At the optB88-vdW//rev-vdW-DF2 level, the bond-breaking step Si₂H₆* → SiH₃SiH₂* + H* on silicon-precovered molybdenum (110), 10.7 Si nm⁻² (periodic surface cell of 1.12 square nanometres) (remark: the same calculation in rev-vdW-DF2 missed its lab check on clean surfaces' barriers) shows an energy barrier for the surface reaction from the adsorbed initial state of 0.24 eV, an E_a of the reverse step, with the products adsorbed apart as the reference of 1.28 eV and an E_TS relative to the gas-phase reactant of -0.23 eV.

At the RPBE//rev-vdW-DF2 level, NH₂N* dissociation to NH₂* + N* at the (111) surface of copper shows an energy barrier for the surface reaction from the adsorbed initial state of 1.38 eV.

At the rev-vdW-DF2 level, the surface reaction RhH(PF₃)₃_ads → RhH(PF₃)₂_ads + PF₃_ads at the Al/Rh-terminated (110) surface of RhAl (remark: this method missed its lab check) shows an energy barrier for the surface reaction from the adsorbed initial state of 0.77 eV.

At the optB88-vdW//rev-vdW-DF2 level, the reaction NH* → H* + N* on Co/Si-terminated CoSi2(110) (remark: the same calculation in rev-vdW-DF2 missed its lab check) shows an energy barrier for the surface reaction from the adsorbed initial state of 1.67 eV.

At the r²SCAN+rVV10//rev-vdW-DF2 level, the transfer of SiCl₃ from adsorbed cyclo[CH(SiCl₃)CHCHCHCH] to the Si-terminated (112) face of tetragonal MoSi₂ to leave adsorbed Cp (remark: the same calculation in rev-vdW-DF2 missed its lab check; the saddle is mainly another motion than the bond's breaking) shows an energy barrier for the surface reaction from the adsorbed initial state of 1.82 eV and an E_TS relative to the gas-phase reactant of -0.19 eV.

At the r²SCAN+rVV10//rev-vdW-DF2 level, the elementary step *Al(CH₃CH(CH₂)CH₃)2F → *Al(CH₃CH(CH₂)CH₃)F + *CH₃CH(CH₂)CH₃ over the Al–Ni-terminated NiAl (110) facet (remark: the same calculation in rev-vdW-DF2 missed its lab check) shows an energy barrier for the surface reaction from the adsorbed initial state of 0.30 eV and an E_TS relative to the gas-phase reactant of -1.62 eV.

According to optB88-vdW//rev-vdW-DF2, HCOOH* dissociation to CHOH* and O* on the Ru(0001) surface with 1.3 preadsorbed EtCp ligands per nm² (periodic surface cell of 1.59 square nanometres) (remark: the same calculation in rev-vdW-DF2 missed its lab check on clean surfaces' barriers) has an energy barrier for the surface reaction from the adsorbed initial state of 0.61 eV.

At the r²SCAN+rVV10//rev-vdW-DF2 level, the elementary step CH₃CH₂CH₂CH₃* → CH₃CH₂CH₂CH₂* + H* at the N/Ti-terminated (100) surface of TiN (remark: the same calculation in rev-vdW-DF2 missed its lab check) shows an energy barrier for the surface reaction from the adsorbed initial state of 1.49 eV and an E_TS relative to the gas-phase reactant of 0.96 eV.

At the rev-vdW-DF2 level, the elementary step SiHCl₃* → SiHCl₂* + Cl* at the Ni/Si-terminated (111) surface of NiSi (remark: this method missed its lab check; a lower path, on which other bonds change too, may exist) shows an energy barrier for the surface reaction from the adsorbed initial state of 0.67 eV and an E_TS relative to the gas-phase reactant of 0.27 eV.

At the optB88-vdW//rev-vdW-DF2 level, the elementary step CCHCH(O)CHC* + * → CCHCHO* + CHC* on Ir(111) (remark: the same calculation in rev-vdW-DF2 missed its lab check) shows an energy barrier for the surface reaction from the adsorbed initial state of 0.84 eV.

According to r²SCAN+rVV10//rev-vdW-DF2, the elementary step CF₃C(O)CC(CF₃)O* + * → CC(CF₃)O* + CF₃CO* on Rh(111) (remark: the same calculation in rev-vdW-DF2 missed its lab check; the slab's lower magnetic state isn't used) has an energy barrier for the surface reaction from the adsorbed initial state of 0.61 eV.

According to RPBE//rev-vdW-DF2, CH₂CH* dissociation to CH₂C* + H* at the (0001) surface of cobalt has an energy barrier for the surface reaction from the adsorbed initial state of 0.28 eV.

At the rev-vdW-DF2 level, Si₂* ⟶ 2 Si* on Al₃Ti(110) with Al termination (remark: this method missed its lab check) shows an energy barrier for the surface reaction from the adsorbed initial state of 0.26 eV.

According to rev-vdW-DF2, the loss of SiI₃ from cyclo[C(CH₃)(SiI₃)CHCHCHCH](a) to give MeCp(a) + SiI₃(a) on PtSi (Si-terminated (011) surface, cell edges b < a < c) (remark: this method missed its lab check) has an energy barrier for the surface reaction from the adsorbed initial state of 1.07 eV and an E_TS relative to the gas-phase reactant of -0.82 eV.

According to rev-vdW-DF2, the reaction Al(Me-amd)(C2H5)* → Al(C2H5)* + Me-amd* on Al-terminated θ-CuAl2(001) (Me-amd: N,N'-dimethylacetamidinate) (remark: this method missed its lab check; the saddle has no imaginary mode on a rigid slab; DFT didn't follow the whole path) has an energy barrier for the surface reaction from the adsorbed initial state of 0.86 eV.

According to RPBE//rev-vdW-DF2, Al(N(CH₃)₂)* decomposition to Al* and N(CH₃)₂* on aluminum-terminated RuAl(100) has an energy barrier for the surface reaction from the adsorbed initial state of 0.84 eV.